Calculated properties

Mg-doped polar orthorhombic ZrO$_{2}$ (Pca2₁) with Mg on 3.12% of cation sites and charge-compensating vacancies on 1.56% of O sites (stress-free, one quasi-random Zr31MgO63 cell, uniform polarization reversal with oxygen crossing the cation planes, through Pbcm) was studied in GGA-PBEsol (remark: the same calculation in r2SCAN+rVV10 missed its lab check; real films switch at far lower fields), where its intrinsic switching field from the maximum slope of the energy path, forward equals 14.2 MV/cm and its intrinsic switching field from the maximum slope of the energy path, backward equals 14.2 MV/cm.
Within DFT-LDA, polar orthorhombic (Pca21) HfO2 with Sr on 3.12% of the cation sites and compensating vacancies on 1.56% of the O sites ((001) film at -1% biaxial strain, one quasi-random Hf31SrO63 cell, uniform polarization reversal with the polar and spacer layers swapping roles) (remark: the same calculation in r2SCAN+rVV10 missed its lab check; real films switch at far lower fields) is found to have an intrinsic switching field from the maximum slope of the energy path, forward of 14.7 MV/cm and an intrinsic switching field from the maximum slope of the energy path, backward of 13.6 MV/cm.
Within r2SCAN+rVV10, La- and Ta-codoped o-Hf$_{0.5}$Zr$_{0.5}$O$_{2}$ (Pca2₁), La at 3.12% and Ta at 3.12% of the cation sublattice (stress-free, one quasi-random Hf15Zr15LaTaO64 cell, uniform polarization reversal with oxygen crossing the cation planes, through Pbcm) (remark: this method missed its lab check; real films switch at far lower fields) is found to have an intrinsic switching field from the maximum slope of the energy path, forward of 15.6 MV/cm and an intrinsic switching field from the maximum slope of the energy path, backward of 16.2 MV/cm.
Within r²SCAN, orthorhombic (oIII, Pca2_1) Hf$_{0.25}$Zr$_{0.75}$O$_{2}$ with 1.56% of its oxygen sites left vacant without charge compensation (stress-free, one quasi-random Zr24Hf8O63 cell, uniform polarization reversal with oxygen crossing the cation planes, through Pbcm) (remark: the same calculation in r2SCAN+rVV10 missed its lab check; real films switch at far lower fields) is found to have an intrinsic switching field from the maximum slope of the energy path, forward of 15.2 MV/cm and an intrinsic switching field from the maximum slope of the energy path, backward of 15.1 MV/cm.
polar orthorhombic ZrO$_{2}$ (space group 29) with a cation-site Ge fraction of 6.25% ((001) film at -3% biaxial strain, one quasi-random Zr30Ge2O64 cell, uniform polarization reversal with the polar and spacer layers swapping roles) was studied in r2SCAN+rVV10 (remark: this method missed its lab check; real films switch at far lower fields), where its intrinsic switching field from the maximum slope of the energy path, forward equals 7.7 MV/cm and its intrinsic switching field from the maximum slope of the energy path, backward equals 7.7 MV/cm.
Mg-doped polar orthorhombic ZrO$_{2}$ (Pca2₁) with Mg on 3.12% of cation sites and charge-compensating vacancies on 1.56% of O sites ((001) film at -3% biaxial strain, one quasi-random Zr31MgO63 cell, uniform polarization reversal through the tetragonal structure) was studied in DFT-LDA (remark: the same calculation in r2SCAN+rVV10 missed its lab check; real films switch at far lower fields), where its intrinsic switching field from the maximum slope of the energy path, forward equals 11.3 MV/cm and its intrinsic switching field from the maximum slope of the energy path, backward equals 11.4 MV/cm.
Within GGA-PBEsol, polar orthorhombic (Pca21) HfO2 with Y on 6.25% of the cation sites and Nb on 6.25% of the cation sites (stress-free, one quasi-random Hf28Y2Nb2O64 cell, uniform polarization reversal with the polar and spacer layers swapping roles) (remark: the same calculation in r2SCAN+rVV10 missed its lab check; another path to the same state is lower; real films switch at far lower fields) is found to have an intrinsic switching field from the maximum slope of the energy path, forward of 14.3 MV/cm and an intrinsic switching field from the maximum slope of the energy path, backward of 14.4 MV/cm.
Within DFT-LDA, charge-compensated Y/Gd co-doped polar orthorhombic Hf$_{0.5}$Zr$_{0.5}$O$_{2}$ (Pca2_1) with Y on 3.12% and Gd on 3.12% of cation sites and vacancies on 1.56% of O sites (stress-free, one quasi-random Hf15Zr15YGdO63 cell, uniform polarization reversal with the polar and spacer layers swapping roles) (remark: the same calculation in r2SCAN+rVV10 missed its lab check; real films switch at far lower fields) is found to have an intrinsic switching field from the maximum slope of the energy path, forward of 9.7 MV/cm and an intrinsic switching field from the maximum slope of the energy path, backward of 7.5 MV/cm.